DFT results

Mg2C (magnesium methanide) [Fm-3m], under uniaxial strain of -2% in the [111] direction
functional: PBEsol+D3(BJ)
E_strain: 2.831 meV per atom
σ (uniaxial, tension positive): -3.526 GPa

Pb2SSe, sheet, -0.8% biaxial strain in its plane
functional: DFT (r2SCAN)
E_strain: 1.356 meV per atom
mean normal membrane stress (tension positive): -0.561 N/m